Simulation summary

Q: What does r²SCAN+rVV10 give for thallous chloride (Cmcm)?
A: The calculated least direct gap is 2.66 eV.
In the lab, TlCl (CsCl structure, Pm-3m) shows a smallest direct gap of 3.41 eV (4.2 K, X6+ to X6-).

Task: estimate the HSE06 result for GaGe2NaO6 pyroxene.
Answer: calculated least direct gap 5.05 eV

Q: What does PBE give for As3Ba3CuLi2 (P-6m2)?
A: The calculated least direct gap is 0.48 eV.

Task: estimate the HSE06 result for As4BrLiO6 (C2/m).
Answer: calculated least direct gap 4.39 eV

Task: estimate the HSE06 result for Cu2GeSe4Sr (Ama2).
Answer: calculated least direct gap 1.19 eV

Q: What does r²SCAN+rVV10 give for B2O8Si2Sr (Pnma)?
A: The calculated least direct gap is 6.25 eV.

Task: estimate the HSE06 result for CuO3V (R3c).
Answer: calculated least direct gap 1.42 eV

Q: What does r²SCAN+U give for FeMn2O6Sb (R3)?
A: The calculated least direct gap is 1.76 eV.

Q: What does HSE06 give for GaGeILa (R-3m)?
A: The calculated least direct gap is 1.04 eV.

Q: What does HSE06 give for BiIO6Th (Pc)?
A: The calculated least direct gap is 3.77 eV and the calculated band gap with spin-orbit coupling is 3.53 eV.

Task: estimate the HSE06 result for AuH2Rb (I4/mcm).
Answer: calculated least direct gap 3.34 eV

Q: What does HSE06 give for lithium tungsten oxide-II?
A: The calculated least direct gap is 5.69 eV and the calculated band gap with spin-orbit coupling is 5.52 eV.
Experiment gives Li2WO4 (R-3) an optical gap of 4.1 eV (direct allowed Tauc fit, UV-Vis Kubelka-Munk Tauc plot).

Q: What does HSE06 give for AuCl4I (C2/m)?
A: The calculated least direct gap is 1.55 eV.

Q: What does r²SCAN+rVV10 give for selenium(II) bromide (Fdd2)?
A: The calculated least direct gap is 0.89 eV.

Q: What does HSE06 give for Ba2HfPoO6 (R-3)?
A: The calculated least direct gap is 4.05 eV, the density is 8.04 g/cm³ and the energy above competing phases is 30 meV/atom.

Task: estimate the HSE06 result for Ga3K (I-4m2).
Answer: calculated least direct gap 0.67 eV